Simulation summary

- Pb2HgSnSe4 (space group R-3m): DFT-PBEsol (remark: doubtful: the cell is unstable against strain in DFT) C11 70.86 GPa, C12 58.12 GPa, C13 46.67 GPa, C33 76.44 GPa, C44 -2.43 GPa
- CsCl-type ruthenium aluminide, +1% biaxial strain in the (110) plane: DFT-PBEsol near-Fermi-level density of states (DOS, window half-width ≈ 0.2 eV) 0.794 states/eV per atom, Fermi velocity averaged over the Fermi surface 5.577 10⁵ m/s, ħω_p (directional average) 7.774 eV, bulk resistivity × MFP, directional mean 5.596 10⁻¹⁶ Ω m², E(ε) − E(0) 3.442 meV/atom, average in-plane stress (tensile positive) 4.073 GPa
- intermetallic HfTaAu (space group P4/nmm): DFT-r2SCAN formation energy from the elements -0.36 eV per atom
- strontium gallium tin germanide Sr3Ga2SnGe (space group Imm2): DFT-r2SCAN lowest zone-centre optic mode frequency (negative when imaginary) 54.32 cm^-1